At the PBEsol on r²SCAN geometries level, Ru monovacancy in a-Ru₇₀Ta₃₀ (average over sites) (remark: not checked against measurements; a learned potential made the glass; sites were chosen for an easy hop of the host's atom) shows a vacancy migration energy by exchange with an adjacent Ru atom of 0.40 eV.

At the RPBE on r²SCAN geometries level, a vacancy of Ru in amorphous Ru46W28N26 (mean over sites) (remark: not checked against measurements; a learned potential made the glass; only 2 sites gave a value; sites were chosen for an easy hop of the host's atom) shows a vacancy migration energy by exchange with an adjacent Ru atom of 0.86 eV.

At the PBEsol on r²SCAN geometries level, a vacancy of Ru in amorphous Ru80P20 (mean over sites) (remark: not checked against measurements; a learned potential made the glass; sites were chosen for an easy hop of the host's atom) shows a vacancy migration energy by exchange with an adjacent Ru atom of 0.96 eV.